Compound	Case	Functional	Remark	F 1s core-level binding energy (CLBE, from the surface's pre-adsorption vacuum level, aligned to one measured peak) [eV]
hydroxylated (001) face of monoclinic-phase HfO2 bearing 7.6 bridging OH groups per square nanometer	F atom (bonded to Si; F-Si 1.64 Å) of intact adsorbed SiF4, 0.95 nm⁻² coverage	HSE06 ΔSCF on r²SCAN+rVV10 geometries	its lab check passed, but had no case like this	690.64
Si3N4(0001) (β phase, OH: 6.0 nm⁻², NH: 6.0 nm⁻²)	F atom (bonded to W; one of 5 alike) of intact adsorbed WF6, 0.67 nm⁻² coverage	PBEsol ΔSCF on r²SCAN+rVV10 geometries	its lab check passed, but had no case like this; the surface is metastable, as it has a lower form; a bond of the surface opens; less sure, as electrons probably drifted into a level that the hole pulls down	690.73
hydroxylated (-111) face of monoclinic-phase ZrO2 bearing 4.5 bridging OH groups per square nanometer	F atom (bonded to Zr of the surface) of reacted CF2 (split into CHFO (with OH from the slab, on Zr) and F (on Zr)), 0.75 nm⁻² coverage	r²SCAN ΔSCF on r²SCAN+rVV10 geometries	its lab check passed, but had no case like this; other products may be lower	688.43
clean wurtzite ZnO(10-10)	F atom (in FN; bonded to N) of reacted NF3 (split into FN (on O) and 2 × F (on Zn)), 0.75 nm⁻² coverage	HSE06 ΔSCF on r²SCAN+rVV10 geometries	its lab check passed, but had no case like this; other products may be lower; less sure, as electrons probably drifted into a level that the hole pulls down	690.97